Calculated properties

Compound & System & Theory & Result \\
\hline
gaseous MgCp(SH) & name: (cyclopentadienyl)(sulfanyl)magnesium & ωB97M-V//ωB97X-D3(BJ) & weight of Mg-centered 3s orbitals in the relaxed anion's excess-electron orbital 60 %; weight of S-centered 3p orbitals in the relaxed anion's excess-electron orbital 9 %; excess-electron MO fraction outside the free atoms' occupied AO shells (optimized anion) 26 %; RMS radius of the excess-electron orbital in the relaxed anion 2.8 Å \\
gaseous MgEt(NH2) & name: amido(ethyl)magnesium & ωB97M-V//ωB97X-D3(BJ) & weight of Mg-centered 3s orbitals in the relaxed anion's excess-electron orbital 44 %; weight of C-centered 2p orbitals in the relaxed anion's excess-electron orbital 7 %; excess-electron MO fraction outside the free atoms' occupied AO shells (optimized anion) 41 %; RMS radius of the excess-electron orbital in the relaxed anion 3.0 Å \\